r2SCAN gives Sn4PtPd3La2 in #115 a calculated Eg^SOC of 0.00 eV. HSE06 predicts that GaSc4Te3 in #13 has a calculated Eg^SOC of 0.00 eV. r2SCAN gives Ba3Pt4Zn7 in C2/m a calculated Eg^SOC of 0.00 eV. r2SCAN+rVV10 predicts that Y3CeRb4Te8 in #166 has a calculated Eg^SOC of 0.92 eV.